BaMnN3 (Cmcm); DFT (PBEsol); formation energy from the elements: -0.72 eV atom⁻¹
monoclinic Ca$_{2}$ZrSnPN$_{3}$ (Pm); GAM; calculated VBM–CBM gap: 0.00 eV
orthorhombic YRhGa (010) surface (Pnma), 4.3 Å film; r2SCAN+SOC (remark: doubtful: it includes the strain energy of another functional's geometry); surface energy γ: 1.43 J/m2
cubic CsKPdH$_{6}$ (F$\bar{4}$3m); HSE06 hybrid DFT; G$_{VRH}$: 5.10 GPa; Hill-averaged Young's modulus: 13.60 GPa; mixing energy relative to K$_{2}$PdH$_{6}$ and Cs$_{2}$PdH$_{6}$ in the Fm$\bar{3}$m structure: 17.49 meV per atom; ν$_{VRH}$: 0.333; longitudinal wave velocity of the polycrystalline aggregate: 2.667 km/s; transverse acoustic velocity v$_{T}$ in polycrystalline form: 1.333 km/s
rhombohedral ZnBi$_{2}$MnO$_{6}$ (R3), neutral hydrogen interstitial defect, 30-atom cell, from the pure elements; HSE06 hybrid DFT; formation enthalpy: -0.44 eV
tetragonal TaNbMoMn (110) surface (P4mm), 6.6 Å film; HISS; largest local spin magnetic moment μ$_{spin}$: 4.069 Bohr magnetons
tetragonal Sc$_{5}$SiSe$_{4}$ (100) surface (I4/m), 17.1 Å film; r2SCAN meta-GGA; workfunction: 2.99 eV
monoclinic PtPdSi (Pm); r2SCAN meta-GGA; density of states N(E) averaged over approximately E$_{F}$ ± 0.4 eV: 0.208 states/eV per atom
La2CuSi (R3m), (11-20) surface, 6.3 Å film; HISS; workfunction: 3.04 eV
tetragonal In$_{2}$PBi (110) surface (I$\bar{4}$2d), 8.9 Å film; DFT (PBEsol); ionization potential: 4.66 eV
orthorhombic Ti$_{2}$PtSiGe (Pmc2$_{1}$); BLYP (remark: doubtful: it includes the strain energy of another functional's geometry); formation energy from the elements: -0.58 eV atom⁻¹
Ag2Cu3Al, (001) film, about 13 Å thick (on the ordered crystal's own axes), with Ni for the outermost Ag; HSE06 hybrid DFT; calculated VBM–CBM gap: 0.00 eV
Sc2HfSiO7 (Cm), neutral Hf vacancy, 44-atom cell; BLYP; calculated maximum gap around the Fermi energy: 3.260 eV; calculated ε(lowest unoccupied) − ε(highest occupied): 0.304 eV
LaZn3In (C2/m); r2SCAN meta-GGA; density of states N(E) averaged over approximately E$_{F}$ ± 0.4 eV: 0.424 states/eV per atom
Gd2GeO5 (P21/c), W substituting for Ge, 1 in 4; DFT (PBEsol); total magnetic moment per cell: 57.98 Bohr magnetons; largest local spin magnetic moment μ$_{spin}$: 6.871 Bohr magnetons
MgTl2SiTe4 (I-42m), (100) surface, 16.7 Å film; TM; ionization potential: 5.49 eV